Simulation summary

Crystal & Space group & System & Theory & Result \\
\hline
In4AsSe3 & I4/mmm & - & r²SCAN+rVV10 & D_calc 6.66 g/cm³; energy relative to competing phases 80 meV/atom; cohesive energy Ec 3.22 eV/atom; DOS(EF) 0.33 per eV per atom \\
Mg11PtW12O48 & P2 & - & r²SCANh & calculated energy gap including spin-orbit interaction 1.74 eV; D_calc 7.25 g/cm³; energy relative to competing phases 25 meV/atom \\
monoclinic Rh2TiGa & No. 12 & - & r²SCAN & calculated bandgap energy 0.00 eV \\
orthorhombic Lu2Cu2O5 & No. 33 & - & r²SCAN+U+rVV10 & B0 140 GPa \\
hexagonal Fe7Al2Si4 & No. 191 & - & r²SCAN & mean atomic volume 12.4 Å³ per atom \\
trigonal In2AsSe & No. 164 & - & r²SCAN+rVV10 & D_calc 5.47 g/cm³; energy relative to competing phases 41 meV/atom; cohesive energy Ec 3.23 eV/atom \\
Na4Li5Mg6GaSb8O32 & I-4 & - & r²SCAN & D_calc 4.66 g/cm³; energy relative to competing phases 52 meV/atom; cohesive energy Ec 4.49 eV/atom \\
trigonal ordered Li2Hf0.75Ti0.25N2 & No. 156 & - & r²SCAN & E_form -1.31 eV/atom \\
tetragonal ZrNi4Si2(111) & No. 136 & no spin & r²SCAN & vacuum work function 4.19 eV \\
pyrochlore samarium digermanate & - & - & r²SCAN+rVV10 & D_calc 7.33 g/cm³; energy relative to competing phases 7 meV/atom \\
tetragonal Cu4MgO5 & No. 87 & - & r²SCAN & shear modulus of elasticity 63 GPa; tensile modulus 161 GPa \\
UCo2B2 & I4/mmm & (112) surface & r²SCAN & vacuum work function 3.61 eV \\
tetragonal CaLa2AlBr3 & No. 123 & - & r²SCAN+rVV10 & D_calc 4.24 g/cm³; cohesive energy Ec 4.17 eV/atom; DOS(EF) 0.193 per eV per atom \\
monoclinic Ag3AuRu2(SO4)6 & No. 12 & - & HSE & calculated bandgap energy 0.00 eV \\
rhombohedral Ti3Os5Ge2 & No. 166 & O interstitial & r²SCAN & E_bind (single O interstitial) 0.34 eV; excess volume of the cell with one added O atom over the pristine cell 10.1 Å^3; Δμ_tot of the cell upon incorporation of a single O atom 0.00 μB \\
RbBa2AgHg2Se2S2F2 & C2/m & - & r²SCAN & B0 31 GPa \\